Calculated properties

[HISS] zinc-blende GaP [F-43m], Ni on Ga's site, net spin 2 μB at charge -1 and 1 μB at charge -2 (remark: such values missed their lab check): Franck–Condon energy EFC in final charge state -1, from the ground-state geometry of initial charge state -2 = 0.17 eV, dimensionless Huang–Rhys coupling constant S for the defect relaxing in charge state -1 from its charge -2 geometry = 7.8, effective vibrational quantum ħΩ at charge -1 along the generalized coordinate Q between charge states -1 and -2 = 20 meV, Franck–Condon energy EFC in final charge state -2, from the ground-state geometry of initial charge state -1 = 0.16 eV, dimensionless Huang–Rhys coupling constant S for the defect relaxing in charge state -2 from its charge -1 geometry = 7.3, effective vibrational quantum ħΩ at charge -2 along the generalized coordinate Q between charge states -1 and -2 = 20 meV